Calculated properties

| compound | symmetry | system | method | remark | result |
|---|---|---|---|---|---|
| Co2Si3Ge | Pn-3m | - | SOGGA11 | - | volume 13.7 Å³/atom |
| ilmenite-type ZnGeO3 | - | Ir(Zn) defect, substitution level 1/8 | r²SCAN | - | lattice constant a 4.996 Å; lattice constant c 13.94 Å; mean distance from the doped site to its 3 nearest neighbours 2.098 Å; change in volume per atom 1.861 % |
| (101) AlGa2Ir3 surface | P4/mmm, #123 | film 8.6 angstroms in thickness | optB88-vdW | doubtful: it includes the strain energy of another functional's geometry | surface energy 2.26 J/m2 |
| Ba2Zn3In4Sn | P-4m2 | Sr substituting for Ba, 25% Sr | r²SCAN | doubtful: the k-mesh, or the interpolation on it, may be too coarse | change in volume per atom -1.919 % |